First-principles data

An inhibitor layer of (dimethylamino)trimethylsilane (bound by SiMe3(NMe2) → SiC3H9* + C2H6N*, opening a bond of the surface) on dried amorphous SiO2, with strained, exposed Si and 1.4 free OH per nm² (1.45 nm² cell) was studied in r²SCAN+rVV10 (remark: this method missed its lab check on layers' densities and losses; one more molecule would fit; one patch of a glass that a learned potential made; the slab has a lower form), where its saturation coverage (until sites run out or further molecules gain over 1.0 eV less than the first) equals 0.7 molecules per nm².